DFT results

Al (Fm-3m, cubic), freestanding (110) thin film (t = 2.96 nm), 21 ML thick by RPBE on rescaled r²SCAN geometries -> N(E_F) 0.453 states/(eV atom)